Simulation summary

Formula, Symmetry, System, Method, Longest Sb–neighbour distance in the first coordination sphere [Å], Strain component in the direction normal to (001) [%]
orthorhombic ordered In₀.₅Al₀.₅P₀.₅Sb₀.₅, Pmm2, -2% equibiaxial strain in (001), DFT (PBE), 2.777, 1.979